[r²SCAN] Ca8SnPbO10 (P4) (remark: doubtful: it includes the strain energy of another functional's geometry): E_mix (ref. Ca₄PbO₅ and Ca₄SnO₅, both I4) = 1.644 meV atom⁻¹
[HISS] BeCdSe₂ (Pna2₁), (100) facet, film thickness 10.1 Å: electron affinity = 3.40 eV
[r²SCAN] Sc2HfIn (P4/mmm), Zr substituting for Sc, 1 in 16: substitution energy E_sub = 0.22 eV
[GGA-PBEsol] Ca₃Mg₂Au₃ (P6₃/mcm), neutral Au vacancy defect, 32-atom simulation cell: near-Fermi-level density of states (DOS, window half-width ≈ 0.4 eV) = 0.562 states/eV per atom
[LDA] Ca₃Al₂Si₂ (Immm), (010) facet, film thickness 6.7 Å: workfunction = 3.37 eV
[HSE] InGa₄AsSb₄ (Cm), (010) facet, film thickness 6.5 Å: valence band maximum below the vacuum level = 5.02 eV
[SG4] Al₄PAs₂Sb (I4̄2m), (100) facet, film thickness 8.6 Å: specific surface energy = 1.06 J/m^2
[r²SCAN] ilmenite nickel titanate (R3̄), F-for-O substitution, site fraction 1/24 (remark: not the ground state): total magnetic moment per cell = 15 μ_B, maximum local spin moment = 1.642 μ_B
[HSE] zinc tantalate (Imm2): computed direct gap Eg,dir = 4.539 eV [experiment: ZnTa2O6 (Pbcn): band gap 4.36 eV]
[r²SCAN] Sr₂Zr₃O₈ (C2/m), Hf-for-Zr substitution (site 2 of 2), site fraction 1/6 (remark: doubtful): substitution energy E_sub = -0.19 eV
[LDA] IrCo₆Ni₅ (Immm), (001) facet, film thickness 5.2 Å (remark: doubtful: it includes the strain energy of another functional's geometry): specific surface energy = 3.50 J/m^2
[HSE] NaCu₂H₂Se₂O₁₀ (C2/m), neutral O vacancy defect (site 2 of 4), 34-atom simulation cell (remark: doubtful): computed max. energy gap near EF = 1.267 eV
[GGA-PBEsol] CdGa₂Se₂Te₂ (P1), neutral interstitial F, 35-atom supercell, referenced to the pure elements: defect formation enthalpy ΔHf = -1.65 eV
[r2SCAN+SOC] Cu2SnS3 (Imm2), (010) surface, 22.8 Å film: near-Fermi-level density of states (DOS, window half-width ≈ 0.2 eV) = 0.036 states/eV per atom
[WC] Mg₂PN₃ (Cmc2₁), Sb-for-Mg substitution, Sb doping level: 12.5%: total magnetic moment per cell = 1 μ_B, maximum local spin moment = 0.445 μ_B
[B1WC] K2PtTe2 (C2/m), neutral Pt vacancy, 35-atom cell: computed max. energy gap near EF = 0.892 eV
[PET-OMat-S (machine-learned potential)] Sr2ZnO3 (C2/c): volume = 15.7 A^3/atom
[LAK] RuSeTe (P21/c), (100) surface, 12.3 Å film (remark: doubtful: it includes the strain energy of another functional's geometry): specific surface energy = 0.65 J/m^2
[GW (G0W0@r2SCAN)] ScBN₂ (P3m1), (112̄0) facet, film thickness 4.6 Å: computed direct gap Eg,dir = 2.920 eV
[r2SCAN+SOC] Sr₂TiTaO₆ (Fm3̄m), La-for-Sr substitution, site fraction 1/8: near-Fermi-level density of states (DOS, window half-width ≈ 0.4 eV) = 0.248 states/eV per atom
[MACE-MPA-0 (machine-learned potential)] Cd₃HgZn₃Te₇ (R3m), vanadium-for-Zn substitution (site 1 of 3), site fraction 1/9 (remark: doubtful): substitution energy E_sub = 1.46 eV
[GGA-PBEsol] V₂Fe₃Si (P6₃/mmc): near-Fermi-level density of states (DOS, window half-width ≈ 0.4 eV) = 1.162 states/eV per atom, spin polarization near the Fermi level = 0.65 %, maximum local spin moment = 1.411 μ_B
[r2SCAN+SOC] Al₇PAs₆ (Cm), Si-for-As substitution (site 6 of 6), site fraction 1/18: substitution energy E_sub = 2.57 eV
[SevenNet-l3i5 (machine-learned potential)] Ca₃MgO₈ (R3̄): polycrystalline shear modulus in the Voigt-Reuss-Hill approximation = 26.33 GPa, Young's modulus (Voigt–Reuss–Hill average) = 71.22 GPa, maximum zone-centre vibrational frequency of the computational cell = 910.6 cm⁻¹, E_mix (ref. MgO₂ and CaO₂, both Pa3̄) = 15.09 meV atom⁻¹, ν_VRH = 0.353, polycrystalline longitudinal sound velocity = 6.188 km/s
[HISS] MnAl₃ (Fmmm): near-Fermi-level density of states (DOS, window half-width ≈ 0.4 eV) = 0.339 states/eV per atom, spin polarization near the Fermi level = -8.91 %, maximum local spin moment = 4.201 μ_B
[HSE] Rb₂IrO₂F₄ (C2/m): computed highest occupied to lowest unoccupied eigenvalue gap = 1.677 eV, maximum local spin moment = 0.372 μ_B
[MACE-MPA-0 (machine-learned potential)] HfNbTe₄ (P3̄m1), Ta-for-Nb substitution, site fraction 1/4 (remark: doubtful: it includes the strain energy of another functional's geometry): substitution energy E_sub = 0.35 eV
[GGA-PBEsol] dicobalt silicide (Pnma), Mn-for-Co substitution (site 1 of 2), site fraction 1/16: substitution energy E_sub = 0.15 eV
[GGA-PBEsol] ordered GaP₀.₅As₀.₅ (Pmc2₁): me* = 0.15 m₀
[r2SCAN+SOC] LaPd₈Cu₄ (C2/m), neutral Pd self-interstitial, 26-atom simulation cell: near-Fermi-level density of states (DOS, window half-width ≈ 0.4 eV) = 0.599 states/eV per atom
[GGA-PBEsol] LaRhNP (P4/nmm), (100) surface, 7.8 Å film: near-Fermi-level density of states (DOS, window half-width ≈ 0.2 eV) = 0.573 states/eV per atom
[HSE] HfPd2Cu, (100) film, about 8 Å thick ({110} on the underlying tetragonal axes), with Au for the outermost Cu: near-Fermi-level density of states (DOS, window half-width ≈ 0.2 eV) = 0.566 states/eV per atom